transition-state theory on rev-vdW-DF2//r²SCAN+rVV10 predicts that the reaction O-H* + Ta(NMe2)5 → O-Ta(NMe2)4* + HNMe2 (Ta(NMe2)5 = pentakis(dimethylamido)tantalum) on a-SiO2 (4.1 OH/nm²) (1.45 nm² cell, gas at 10 Pa) (remark: this method missed its lab check on sticking probabilities; a lower path may exist; one patch of a glass that a learned potential made; the slab has a lower form) has a log10 of the rate constant from the adsorbed state in s⁻¹ at 250 °C of 13.0, a log10 of the reverse rate constant in s⁻¹ at 250 °C of 10.6 and a log10 of the reaction probability at 250 °C of 0.0.